Calculated properties

r2SCANh gives tetragonal Sr7NiSn8O24 in P4mm a calculated band gap of 2.43 eV.
DFT (r2SCAN) gives orthorhombic LiIr3O6 in Pnnm a shear modulus of 105 GPa and a Young's modulus of 277 GPa.